Calculated properties

CFBr + Br⁻ channel of DEA to gaseous CFBr₂ by CCSD(T)//ωB97X-D3(BJ) (remark: not checked against measurements) -> thermochemical threshold energy at 0 K -1.43 eV
substrate-free cubic CeO₂ film (Fm-3m fluorite phase, (111) orientation, 2 cation layers), bare surfaces by r2SCAN+rVV10 (remark: not checked against measurements) -> mean bond length of O bound to 3 cations (at the surface) 2.34 Å, mean Bader charge of O bound to 3 cations (at the surface) -1.19 e, mean bond length of O bound to 4 cations (at the surface) 2.34 Å, mean Bader charge of O bound to 4 cations (at the surface) -1.18 e
Al termination of CsCl-type NiAl(100) with atomic C adsorbed at a coverage of one atom per cell, slab cell with in-plane area A = 131 Å^2 by r2SCAN (remark: not checked against measurements) -> fraction of reflected electrons that keep their in-plane wavevector 0.64, fraction of electrons reflected into another band 0.06
reaction WCl₄(g) + e⁻ → WCl₃⁻(g) + Cl(g) by r2SCAN-D4//ωB97X-D3(BJ) (remark: not checked against measurements) -> thermochemical threshold energy at 0 K 2.29 eV
InGaZnO₄ in a low-density amorphous state at 5.24 g/cm³, O atom (neighbours Ga at 1.85 Å (which has 4 O), Zn at 1.94 Å (4 O), In at 2.15 Å (4 O); 2.47 Å from the defect) at an O vacancy (charge +2; the missing O was bonded to 1 In, 1 Ga and 1 Zn; nearest metals In at 2.3 Å, Zn at 2.4 Å, Ga at 2.8 Å, In at 3.1 Å and Ga at 3.4 Å) by LAK on r2SCAN geometries (remark: such values missed their lab check; a learned potential made the glass) -> quadrupole coupling C_Q of ¹⁷O 4.51 MHz, field-gradient asymmetry η 0.58
Si(100)-(2×1), with one H on each dimer atom, etch step (*Si)2(*SiH)SiH + NH3(g) → (*Si)(*SiH)SiH(NH2) + *SiH (NH3 breaking the Si-Si back bond), 1.18 nm² cell by RPBE//r2SCAN+rVV10 (remark: not checked against measurements) -> adsorption energy before reaction (negative if bound) 0.16 eV, reaction energy (from the separated reactants to the product) 0.78 eV
a-TiO₂ slab with 4.1 surface OH per nm², reaction O-[C6H11]* + MoCl5 → O-MoCl4* + [C6H11]Cl at a full inhibitor layer of 3-hexyne (bound by hexyne + H* → C6H11*; 2.7 per nm²), less one molecule per cell,, in-plane cell area 1.46 nm² by r2SCAN+rVV10 (remark: an unconfirmed saddle; one patch of a glass that a learned potential made) -> reacting C-Cl distance at the transition state 1.71 Å, reacting Mo-O distance at the transition state 1.91 Å, reacting C-O distance at the transition state 2.09 Å, reacting Mo-Cl distance at the transition state 3.48 Å
gaseous SiMeCl⁻, doublet, anion of: chloro(methyl)silicon by ωB97X-D3(BJ) -> Si-C distance 1.944 Å, Si-Cl distance 2.248 Å, C-Si-Cl angle 94 degrees
a-In–Ga–Zn–O with cation ratio In:Ga:Zn = 1:1:4, Zn atom (neighbours O at 1.96, 2.00 and 2.07 Å; nearest metal Zn at 2.71 Å; 1.64 Å from the defect) with the most spin in its sphere at an O vacancy (charge +1; the missing O was bonded to 1 In and 2 Zn; nearest metals Zn at 1.6 Å, Zn at 1.7 Å, Zn at 2.7 Å, In at 3.0 Å and In at 3.1 Å) by r2SCAN (remark: not checked against measurements; a learned potential made the glass; it may ionize in a larger cell; the isotropic part lacks core polarization; this form is never the stable one in HSE06) -> isotropic ⁶⁷Zn hyperfine coupling 341 MHz, principal ⁶⁷Zn hyperfine value (smallest in size) 330 MHz, principal ⁶⁷Zn hyperfine value (middle in size) 332 MHz, principal ⁶⁷Zn hyperfine value (largest in size) 361 MHz
Ir (Fm-3m), free-standing 1.78 nm thick (111) film, 8 atomic layers by RPBE on rescaled r2SCAN geometries (remark: this method missed its lab check on elements' work functions) -> work function 5.34 eV
SiBrCl₃ surface species on a NbSi₂(101̄2) slab with silicon termination by optB88-vdW//rev-vdW-DF2 (remark: the same calculation in rev-vdW-DF2 missed its lab check on binding energies) -> harmonic free energy of adsorption at 10 Pa (200 °C) 0.71 eV, harmonic free energy of adsorption at 10 Pa (300 °C) 0.96 eV, harmonic free energy of adsorption at 10 Pa (400 °C) 1.20 eV
process e⁻ + WCl₅(OH) → WCl₅ + OH⁻ (dissociative attachment, gas phase) by PBE0-D3(BJ)//ωB97X-D3(BJ) (remark: not checked against measurements) -> thermochemical threshold energy at 0 K 1.25 eV
gas-phase reaction LaCp3(NMe3) → LaCp3 + NMe3 by PBE0-D3(BJ) -> La-N distance to the leaving ligand in the reactant 2.830 Å, total Wiberg-Mayer bond order to the leaving ligand 0.26, relaxed force constant of the bond that breaks 40 N/m, Bader charge on the leaving ligand in the reactant 0.04 e, electronic dissociation energy to unrelaxed fragments 95 kJ/mol
reaction C₄F₁₀(g) + e⁻ → CF₃CFCF₂CF₃⁻(g) + F(g), parent molecule: decafluorobutane by r2SCAN-D4//ωB97X-D3(BJ) (remark: not checked against measurements) -> thermochemical threshold energy at 0 K 2.28 eV
isolated system of two neutral chlorine atoms, head-on impact, CM-frame energies, lowest electronic state obtained by scalar-relativistic MP2 (remark: not checked against measurements; less sure, as one determinant describes the pair poorly) -> distance of closest approach (at 3000 eV) 0.2782 Å
a-Ta₃₀Si₄₅N₂₅, liquid-quenched by LDA on PBEsol geometries (remark: a learned potential made the glass) -> density of states at the Fermi level 0.34 states/(eV atom)
Zr adatom on freestanding O-doped divacancy graphene with 4 O atoms substituted at the vacancy edge, at the highest point of the minimum-energy path through the sheet by r2SCAN+rVV10 -> deformation energy of the sheet 7.94 eV
gallium mononitride, V_N center, charge 0, spin 1/2, about Cs symmetry, nucleus: Ga with 4 N at 1.94 to 1.96 Å, 6.05 Å from the atom with the most spin, mean of 2 alike by PBEsol on HSE06 geometries -> quadrupole coupling eQVzz/h of ⁶⁹Ga 2.92 MHz, net spin on the atom (in its Voronoi cell) 0.006 electrons
a-Al₂O₃ slab with 7.2 surface OH per nm², reaction O-H* + MoCl5 → O-MoCl4* + HCl at a full inhibitor layer of butylsilane (bound by SiH3(nBu) + H* → SiC4H11* + H2; 2.7 per nm²), less one molecule per cell,, in-plane cell area 1.11 nm² by optB88-vdW//r2SCAN+rVV10 (remark: not checked against measurements; one patch of a glass that a learned potential made; the slab has a lower form) -> transition-state energy (relative to the separated reactants) -0.31 eV, activation barrier (from the adsorbed state) 1.03 eV, shift of the transition-state energy by the inhibitor (inhibited less uninhibited surface, each at its best site) 0.92 eV, reaction energy (from the separated reactants to the adsorbed products) -0.77 eV, reaction energy (from the separated reactants to the separated products) -0.61 eV
decomposition of surface-bound CH₂OH to surface-bound CHOH and hydrogen adatom on Ru(101̄1) by optB88-vdW//rev-vdW-DF2 (remark: not checked against measurements) -> reaction energy (each species adsorbed separately) -0.29 eV
a-HfO₂ slab with 6.7 surface OH per nm², dichlorobis(cyclopentadienyl)hafnium adsorbed on a full inhibitor layer of aniline (bound by aniline + OH* → C6H6N* + H2O; 4.2 per nm²), less one molecule per cell,, in-plane cell area 1.19 nm² by ωB97M-V//r2SCAN+rVV10 (remark: not checked against measurements; one patch of a glass that a learned potential made) -> molecular adsorption energy (negative if bound) -1.09 eV
the gas-phase dissociative ionization e⁻ + Li(MeCp) → Li⁺ + MeCp + 2 e⁻ by B2GP-PLYP-D3(BJ)//ωB97X-D3(BJ) (remark: not checked against measurements) -> thermochemical threshold energy at 0 K 8.95 eV
dinickel boride (I4/mcm), r²SCAN geometry by HSE06 -> product ρλ of resistivity and mean free path (constant mean free path, along a) 8.94 ×10⁻¹⁶ Ω m², product ρλ of resistivity and mean free path (constant mean free path, along c) 6.10 ×10⁻¹⁶ Ω m², product ρλ of resistivity and mean free path (constant mean free path, from the conductivity's mean over directions) 7.74 ×10⁻¹⁶ Ω m²
SiGe (F-43m) with Al on 1.56% of the Si sites (3.7×10²⁰ cm⁻³), ordered alloy, periodic array of neutral dopants, at the undoped r2SCAN lattice, no spin-orbit coupling by TASK on r2SCAN geometries (remark: not checked against measurements) -> shift of the valence band edge on doping (aligned at the host's cores) 0.064 eV, spectral weight kept by the valence band edge 97 %, share of the valence band edge on Al 1.2 %, shift of the conduction band edge on doping (aligned at the host's cores) 0.028 eV, spectral weight kept by the conduction band edge 99 %, share of the conduction band edge on Al 0.2 %
As₂CuLu (P4/nmm), r²SCAN geometry by HSE06 + Boltzmann transport with a constant mean free path (remark: not checked against measurements) -> transverse orbital magnetoresistance Δρ/ρ (averaged over three axes, with field times mean free path at 100 T nm) 1.4 %, transverse orbital magnetoresistance Δρ/ρ (averaged over three axes, with field times mean free path at 1000 T nm) 58 %, longitudinal orbital magnetoresistance Δρ/ρ (averaged over three axes, with field times mean free path at 100 T nm) 0.64 %, longitudinal orbital magnetoresistance Δρ/ρ (averaged over three axes, with field times mean free path at 1000 T nm) 10 %
titanium monoaluminide (P4/mmm), Hᵢ center, energetically preferred site, H with 2 Al and 4 Ti neighbors by r2SCAN (remark: run without spin, though r2SCAN would give the crystal moments; rough, from a coarse k-mesh) -> relaxation volume 1.4 Å³
the aqueous cleavage of the In-O bond of In(OH)2(H2O)-OSi(OH)3 (a cluster model of a silicate of In) by HF, 3 further explicit waters, etchant at 1 mol/L, a path on which the metal first binds the new group by ωB97M-V/SMD//B3LYP-D4 (remark: this method missed its lab check; the metal has fewer neighbors than in many solids, so may react far more easily than its film; the metal may hold too few waters; ωB97M-V's barriers on metals are below measured ones; forms with a further bridge, which can be much lower, were left out) -> gas-phase electronic part of the Gibbs energy barrier at 25 °C -1.0 kJ/mol, continuum solvation part of the Gibbs energy barrier at 25 °C 35.6 kJ/mol, zero-point part of the Gibbs energy barrier at 25 °C -1.9 kJ/mol, thermal enthalpy part of the Gibbs energy barrier at 25 °C -4.1 kJ/mol, entropic (-TΔS) part of the Gibbs energy barrier at 25 °C 8.6 kJ/mol
the reaction cyclo[CH(SiI2)CHCHCHCH]* → cyclo[CH(SiI)CHCHCHCH]* + I* on Ru/Si-terminated CsCl-type RuSi(110) by rev-vdW-DF2 (remark: not checked against measurements) -> reaction energy (each species adsorbed separately) -0.35 eV
Hf₀.₅Zr₀.₅O₂, tetragonal, S.G. P42/nmc, 6.25% of cation sites occupied by Ti, polar-phase (001) in-plane lattice, ε∥ = -1%, this phase in its lowest-energy epitaxial orientation, single quasirandom Hf₁₅Zr₁₅Ti₂O₆₄ supercell by PBEsol (remark: not checked against measurements; the tetragonal cell has distorted in this method) -> shortest edge of the pseudocubic cell 4.964 Å, middle edge of the pseudocubic cell 5.113 Å, longest edge of the pseudocubic cell 5.181 Å
gas-phase reaction Sn(NMe2)(OiPr)3 → Sn(NMe2)(OiPr)2 + OiPr by a collision-limit estimate on CCSD(T)//PBE0-D3(BJ) (remark: not checked against measurements; the program warned about an electronic state) -> log10 of an upper bound on the high-pressure rate constant in s⁻¹ (200 °C) -20.5, log10 of an upper bound on the high-pressure rate constant in s⁻¹ (300 °C) -13.1, log10 of an upper bound on the high-pressure rate constant in s⁻¹ (400 °C) -7.9
gaseous SbF2Br⁻, doublet, anion of: bromodifluoroantimony by ωB97X-D3(BJ) -> zero-point energy 0.097 eV
amorphous In-Ga-Zn oxide (In:Ga:Zn = 3:2:1), O atom (bonded to 2 In and 1 Ga; to 2 In, 1 Ga and 1 Zn without the defect; 2.56 Å from the defect) at interstitial H (charge -1; as H on metal; nearest metals Ga at 1.8 Å, In at 2.0 Å, Zn at 2.4 Å, In at 2.5 Å and Ga at 2.8 Å) by r2SCAN (remark: not checked against measurements; a learned potential made the glass; usually not the lowest form at this charge; includes a lasting rearrangement of the glass; without the cell's charged background, about 0.2 eV higher per unit of positive charge; with the core hole its sign may differ) -> initial-state O 1s binding-energy shift (relative to its element's mean in the defect-free film) -0.27 eV, initial-state O 1s binding-energy shift (relative to the same atom without the defect) 0.11 eV